Relaxed structures from a DFT study of these cases:
- the reaction Ni(CH3COO)* + Cl* + CH3COOH(g) → Ni(CH3COO)2* + HCl(g) at a top Ni atom (originally bonded to 5 Cl) on NiCl2(10-14)
- the reaction Ni(CH3COO)2* → Ni vacancy + Ni(CH3COO)2(g) at a top Ni atom (originally bonded to 5 Cl) on NiCl2(10-14)
- the reaction Ni* + 2 Cl* → Ni vacancy + NiCl2(g) at a top Ni atom (originally bonded to 5 Cl) on NiCl2(10-14)
- the reaction Ni* + 2 Cl* + 2 CH3COOH(g) → Ni vacancy + Ni(CH3COO)2(g) + 2 HCl(g) at a top Ni atom (originally bonded to 5 Cl) on NiCl2(10-14)
- the etch reaction NiCl2(s) + 2 CH3COOH(g) → Ni(CH3COO)2(g) + 2 HCl(g) of bulk NiCl2 (R-3m)
- a top Ni atom (originally bonded to 5 Cl) carrying 1 CH3COO (the surface has 1 Cl fewer) on NiCl2(10-14)
- a top Ni atom (originally bonded to 5 Cl) carrying 2 CH3COO (the surface has 2 Cl fewer) on NiCl2(10-14)

They can include metastable forms and reference structures, such as a clean host or a free molecule. Learned potentials proposed many of the starting structures, and made any amorphous part.

A slab (C4Cl46H6Ni24O4, net moment 48 μB), relaxed in r2SCAN+rVV10 with the first 18 atoms held:
84
Lattice="12.4831 0 0 -4.6805 11.5724 0 0 0 27.5" pbc="T T F"
Cl 9.55 1.821 6
Cl 6.689 3.749 6
Cl 3.828 5.678 6
Cl 0.968 7.607 6
Cl -1.893 9.536 6
Cl 7.73 11.464 6
Cl 4.924 1.132 6.312
Cl 2.064 3.06 6.312
Cl -0.797 4.989 6.312
Cl 8.825 6.918 6.312
Cl 5.965 8.847 6.312
Cl 3.104 10.775 6.312
Ni 7.295 1.563 6.384
Ni 4.435 3.492 6.384
Ni 1.574 5.42 6.384
Ni -1.287 7.349 6.384
Ni 8.336 9.278 6.384
Ni 5.475 11.207 6.384
Cl 2.524 0.648 8.736
Ni 4.87 1.05 8.711
Cl 7.233 1.464 8.703
Ni 2.001 2.969 8.725
Cl 4.365 3.387 8.695
Cl 1.496 5.31 8.705
Cl 6.405 6.429 8.733
Ni 8.759 6.817 8.713
Cl -1.366 7.226 8.706
Cl 3.551 8.368 8.729
Ni 5.902 8.765 8.708
Cl 8.259 9.163 8.698
Cl 0.706 10.296 8.729
Ni 3.051 10.699 8.711
Cl 5.405 11.109 8.703
Cl -0.355 2.582 8.825
Cl 9.286 4.479 8.794
Ni -0.855 4.891 8.755
Cl 0.143 0.161 11.137
Ni 2.487 0.562 11.129
Cl 4.833 0.969 11.099
Cl 2.013 2.899 11.099
Cl 6.832 4.024 11.136
Cl 3.979 5.96 11.117
Ni 6.34 6.367 11.114
Cl 8.687 6.767 11.091
Cl 1.142 7.881 11.112
Ni 3.491 8.299 11.109
Cl 5.835 8.695 11.094
Cl -1.69 9.791 11.085
Ni 0.649 10.219 11.114
Cl 2.999 10.624 11.104
Ni 9.213 4.447 11.183
Cl -0.905 4.827 11.191
Ni -0.339 2.49 11.259
Cl 9.802 2.125 11.395
O 0.068 2.179 13.263
Ni 6.673 3.942 13.447
Ni 3.868 5.857 13.426
Ni 1.023 7.779 13.421
Ni -1.843 9.627 13.389
Ni 0.09 0.075 13.48
Cl 2.475 0.375 13.542
Cl 6.197 6.299 13.529
Cl 3.406 8.214 13.534
Cl 0.563 10.093 13.527
Cl 8.95 4.513 13.565
Cl 8.372 9.346 13.591
Ni 9.531 2.182 13.699
Cl 4.431 3.661 13.833
Cl 1.616 5.597 13.772
Cl -1.222 7.462 13.802
O 10.415 0.306 13.92
Cl 7.293 1.745 13.869
C -0.255 2.674 14.407
O 11.037 2.891 14.717
H 1.788 2.995 14.964
C 10.753 0.074 15.147
C 0.812 2.892 15.428
O 7.291 11.55 15.419
H 0.571 3.761 16.036
H 4.58 10.471 16.033
H 8.893 0.61 16.059
H 0.818 2.011 16.075
C 5.02 11.46 16.185
H 5.443 11.517 17.183

A slab (C4Cl46H6Ni24O4, net moment 48 μB), relaxed in r2SCAN+rVV10 with the first 18 atoms held:
84
Lattice="12.4831 0 0 -4.6805 11.5724 0 0 0 27.5" pbc="T T F"
Cl 9.55 1.821 6
Cl 6.689 3.749 6
Cl 3.828 5.678 6
Cl 0.968 7.607 6
Cl -1.893 9.536 6
Cl 7.73 11.464 6
Cl 4.924 1.132 6.312
Cl 2.064 3.06 6.312
Cl -0.797 4.989 6.312
Cl 8.825 6.918 6.312
Cl 5.965 8.847 6.312
Cl 3.104 10.775 6.312
Ni 7.295 1.563 6.384
Ni 4.435 3.492 6.384
Ni 1.574 5.42 6.384
Ni -1.287 7.349 6.384
Ni 8.336 9.278 6.384
Ni 5.475 11.207 6.384
Ni 4.863 1.051 8.723
Cl 7.221 1.462 8.701
Ni 1.998 2.974 8.736
Cl 4.354 3.389 8.706
Cl 9.281 4.484 8.734
Ni -0.855 4.888 8.727
Cl 1.5 5.31 8.707
Cl 6.409 6.428 8.741
Ni 8.764 6.819 8.705
Cl -1.357 7.227 8.702
Ni 5.907 8.76 8.712
Cl 8.264 9.166 8.698
Cl 0.703 10.299 8.748
Ni 3.05 10.698 8.719
Cl 5.405 11.101 8.698
Cl 2.514 0.655 8.757
Cl -0.343 2.571 8.779
Cl 3.555 8.368 8.753
Cl 0.098 0.175 11.146
Ni 2.455 0.564 11.148
Cl 4.809 0.981 11.119
Ni 9.219 4.41 11.112
Cl -0.902 4.8 11.135
Ni 6.375 6.361 11.128
Cl 8.718 6.748 11.073
Cl 1.168 7.893 11.149
Ni 3.52 8.311 11.138
Cl 5.86 8.695 11.101
Cl -1.689 9.804 11.102
Ni 0.653 10.233 11.134
Cl 3.004 10.634 11.115
Cl 9.723 2.057 11.168
Ni -0.406 2.48 11.19
Cl 1.939 2.894 11.157
Cl 6.852 4.014 11.154
Cl 4.015 5.966 11.16
O -0.552 2.164 13.371
Ni -1.836 9.638 13.402
Ni 9.763 2.022 13.527
Ni 6.838 3.918 13.477
Cl 9.176 4.415 13.463
Ni 3.97 5.857 13.47
Cl 6.319 6.28 13.542
Ni 1.079 7.803 13.458
Cl 0.561 10.129 13.546
Ni 7.772 11.558 13.471
Cl 2.355 0.403 13.553
Cl 3.469 8.233 13.555
Cl 8.394 9.293 13.55
O 10.353 0.026 13.81
Cl 1.704 5.625 13.83
Cl -1.169 7.48 13.82
Cl 4.564 3.667 13.879
Cl 7.486 1.768 13.955
C -0.569 2.553 14.631
H 1.529 2.978 14.673
C 5.949 11.383 15.063
O 10.81 2.579 15.203
C 0.696 2.836 15.353
O 7.156 11.368 15.395
H 4.119 10.481 15.626
H 0.895 1.974 15.996
H 0.563 3.707 15.992
C 4.849 11.177 16.04
H 9.017 0.557 16.19
H 5.243 10.821 16.987

A slab (C4Cl46H6Ni24O4, net moment 48 μB), relaxed in r2SCAN+rVV10 with the first 18 atoms held:
84
Lattice="12.4831 0 0 -4.6805 11.5724 0 0 0 27.5" pbc="T T F"
Cl 9.55 1.821 6
Cl 6.689 3.749 6
Cl 3.828 5.678 6
Cl 0.968 7.607 6
Cl -1.893 9.536 6
Cl 7.73 11.464 6
Cl 4.924 1.132 6.312
Cl 2.064 3.06 6.312
Cl -0.797 4.989 6.312
Cl 8.825 6.918 6.312
Cl 5.965 8.847 6.312
Cl 3.104 10.775 6.312
Ni 7.295 1.563 6.384
Ni 4.435 3.492 6.384
Ni 1.574 5.42 6.384
Ni -1.287 7.349 6.384
Ni 8.336 9.278 6.384
Ni 5.475 11.207 6.384
Ni 4.863 1.048 8.721
Cl 7.227 1.462 8.704
Ni 2.014 2.977 8.72
Cl 4.378 3.386 8.689
Cl 1.506 5.324 8.701
Cl 6.415 6.424 8.725
Ni 8.768 6.818 8.719
Cl -1.363 7.252 8.697
Cl 3.553 8.366 8.735
Ni 5.907 8.762 8.699
Cl 8.264 9.17 8.699
Cl 0.692 10.294 8.743
Ni 3.047 10.697 8.709
Cl 5.407 11.11 8.704
Cl 2.512 0.643 8.779
Cl 9.3 4.485 8.833
Ni -0.853 4.918 8.758
Cl -0.34 2.602 8.867
Cl 4.824 0.969 11.123
Cl 2.096 2.937 11.075
Cl 6.861 4.022 11.13
Cl 4.003 5.963 11.145
Ni 6.361 6.367 11.102
Cl 8.696 6.784 11.097
Ni 3.515 8.31 11.115
Cl 5.863 8.688 11.072
Ni 0.651 10.227 11.126
Cl 2.993 10.635 11.091
Ni 2.471 0.586 11.182
Cl -0.904 4.959 11.162
Cl 1.159 7.893 11.152
Cl -1.711 9.806 11.153
Cl 0.11 0.267 11.282
Ni -0.266 2.66 11.305
Ni 9.231 4.46 11.268
Cl 9.891 2.192 11.501
O 0.214 3.081 13.192
O 8.767 4.637 13.273
Ni 6.796 3.981 13.423
Ni 3.954 5.881 13.462
Cl 6.269 6.327 13.528
Ni 1.131 7.823 13.468
Cl 3.468 8.242 13.521
Ni -1.767 9.643 13.457
Cl 0.591 10.149 13.548
Ni 7.694 11.29 13.521
Cl 2.355 0.373 13.612
Cl 5.396 10.958 13.631
Ni 9.839 1.673 13.773
Cl 8.476 9.184 13.778
Cl 4.554 3.678 13.868
Cl 1.731 5.667 13.917
Cl -1.109 7.48 13.857
Cl 7.504 1.867 13.977
O 11.807 1.415 14.348
C 0.09 2.464 14.255
C 9.402 4.458 14.383
O 10.096 3.45 14.613
H 8.937 6.439 15.066
H 1.843 3.114 15.26
C 0.8 2.904 15.491
C 9.195 5.465 15.471
H 0.346 3.837 15.831
H 8.363 5.11 16.089
H 10.077 5.521 16.105
H 0.714 2.15 16.268

A slab (C4Cl46H6Ni24O4, net moment 48 μB), relaxed in r2SCAN+rVV10 with the first 18 atoms held:
84
Lattice="12.4831 0 0 -4.6805 11.5724 0 0 0 27.5" pbc="T T F"
Cl 9.55 1.821 6
Cl 6.689 3.749 6
Cl 3.828 5.678 6
Cl 0.968 7.607 6
Cl -1.893 9.536 6
Cl 7.73 11.464 6
Cl 4.924 1.132 6.312
Cl 2.064 3.06 6.312
Cl -0.797 4.989 6.312
Cl 8.825 6.918 6.312
Cl 5.965 8.847 6.312
Cl 3.104 10.775 6.312
Ni 7.295 1.563 6.384
Ni 4.435 3.492 6.384
Ni 1.574 5.42 6.384
Ni -1.287 7.349 6.384
Ni 8.336 9.278 6.384
Ni 5.475 11.207 6.384
Ni 4.862 1.049 8.721
Cl 7.22 1.46 8.701
Ni 1.998 2.974 8.735
Cl 4.355 3.387 8.705
Cl 9.281 4.483 8.735
Ni -0.856 4.888 8.726
Cl 1.5 5.309 8.706
Cl 6.408 6.422 8.738
Ni 8.762 6.817 8.705
Cl -1.358 7.227 8.701
Cl 3.551 8.36 8.74
Ni 5.904 8.756 8.71
Cl 8.261 9.164 8.698
Cl 0.7 10.296 8.743
Ni 3.048 10.692 8.716
Cl 5.403 11.098 8.699
Cl 2.512 0.655 8.758
Cl -0.343 2.57 8.782
Ni 2.456 0.565 11.149
Cl 4.811 0.98 11.116
Ni 9.22 4.413 11.116
Cl -0.9 4.803 11.134
Ni 6.372 6.358 11.126
Cl 8.719 6.749 11.071
Cl 1.157 7.886 11.145
Ni 3.511 8.295 11.124
Cl 5.855 8.688 11.094
Cl -1.692 9.806 11.103
Ni 0.651 10.228 11.13
Cl 3.001 10.625 11.107
Cl 0.097 0.181 11.155
Cl 9.726 2.061 11.181
Ni -0.404 2.484 11.194
Cl 1.943 2.896 11.156
Cl 6.854 4.013 11.159
Cl 4.011 5.952 11.157
O -0.536 2.186 13.379
Ni -1.833 9.641 13.403
Ni 12.467 0.001 13.485
Ni 9.774 2.042 13.543
Ni 6.843 3.927 13.483
Cl 9.179 4.429 13.468
Ni 3.971 5.861 13.469
Cl 6.317 6.287 13.539
Ni 1.08 7.806 13.456
Cl 3.467 8.233 13.548
Cl 0.565 10.128 13.542
Cl 2.364 0.411 13.554
Cl 8.396 9.302 13.562
O 10.376 0.054 13.837
Cl 1.706 5.628 13.826
Cl -1.167 7.48 13.824
Cl 4.568 3.673 13.884
Cl 7.498 1.781 13.978
C -0.553 2.577 14.637
H 1.546 2.996 14.682
C 5.976 11.41 15.09
O 10.826 2.607 15.21
C 0.712 2.853 15.361
O 7.184 11.392 15.417
H 4.188 10.45 15.676
H 0.908 1.987 16.001
H 0.582 3.722 16.003
C 4.878 11.198 16.067
H 8.996 0.556 16.172
H 5.277 10.897 17.031

A slab (C4Cl46H6Ni24O4, net moment 48 μB), relaxed in r2SCAN+rVV10 with the first 18 atoms held:
84
Lattice="12.4831 0 0 -4.6805 11.5724 0 0 0 27.5" pbc="T T F"
Cl 9.55 1.821 6
Cl 6.689 3.749 6
Cl 3.828 5.678 6
Cl 0.968 7.607 6
Cl -1.893 9.536 6
Cl 7.73 11.464 6
Cl 4.924 1.132 6.312
Cl 2.064 3.06 6.312
Cl -0.797 4.989 6.312
Cl 8.825 6.918 6.312
Cl 5.965 8.847 6.312
Cl 3.104 10.775 6.312
Ni 7.295 1.563 6.384
Ni 4.435 3.492 6.384
Ni 1.574 5.42 6.384
Ni -1.287 7.349 6.384
Ni 8.336 9.278 6.384
Ni 5.475 11.207 6.384
Ni 4.862 1.05 8.723
Cl 7.218 1.462 8.701
Ni 1.998 2.973 8.736
Cl 4.354 3.388 8.705
Cl 9.282 4.484 8.735
Ni -0.856 4.888 8.727
Cl 1.5 5.308 8.707
Cl 6.41 6.426 8.739
Ni 8.764 6.818 8.706
Cl -1.356 7.226 8.703
Cl 3.554 8.366 8.747
Ni 5.906 8.759 8.713
Cl 8.263 9.165 8.698
Cl 0.701 10.298 8.746
Ni 3.049 10.696 8.719
Cl 5.405 11.1 8.699
Cl 2.514 0.656 8.756
Cl -0.344 2.571 8.781
Cl 0.097 0.175 11.145
Ni 2.454 0.563 11.15
Cl 4.807 0.98 11.119
Ni 9.218 4.409 11.115
Cl -0.903 4.797 11.137
Ni 6.374 6.36 11.128
Cl 8.719 6.746 11.073
Cl 1.163 7.89 11.148
Ni 3.517 8.307 11.134
Cl 5.859 8.692 11.1
Cl -1.69 9.804 11.102
Ni 0.652 10.231 11.133
Cl 3.003 10.631 11.113
Cl 9.722 2.056 11.169
Ni -0.408 2.479 11.189
Cl 1.939 2.894 11.158
Cl 6.852 4.014 11.155
Cl 4.014 5.961 11.16
O -0.556 2.164 13.375
Ni -1.837 9.638 13.402
Ni 9.763 2.018 13.53
Ni 6.838 3.921 13.478
Cl 9.175 4.414 13.466
Ni 3.97 5.859 13.47
Cl 6.318 6.282 13.542
Ni 1.079 7.805 13.459
Cl 0.561 10.129 13.546
Ni 7.772 11.557 13.471
Cl 2.353 0.402 13.555
Cl 3.467 8.233 13.553
Cl 8.394 9.289 13.552
O 10.354 0.02 13.814
Cl 1.704 5.628 13.831
Cl -1.167 7.479 13.82
Cl 4.563 3.669 13.881
Cl 7.484 1.768 13.957
C -0.573 2.554 14.634
H 1.524 2.98 14.676
C 5.955 11.379 15.068
O 10.805 2.576 15.207
C 0.69 2.84 15.356
O 7.164 11.372 15.397
H 4.255 10.307 15.702
H 0.889 1.981 16.003
H 0.557 3.714 15.991
C 4.86 11.149 16.043
H 8.886 0.45 16.061
H 5.263 10.958 17.033
